According to SevenNet-0 (machine-learned potential), BaMgCu2P2 in P-3m1 has a volume of 19.1 Å^3/atom.
According to MACE-MPA-0 (machine-learned potential), Pt2Co3Nb3 in Pmm2 has a volume of 15.0 Å^3/atom.
At the PBEsol level, CGeSi in P-3m1 shows a volume of 15.9 Å^3/atom.
At the r²SCAN+D3(BJ) level, PAt3 in R-3 (-0.75% biaxial strain in the (0001) plane) shows a volume of 40.6 Å^3/atom.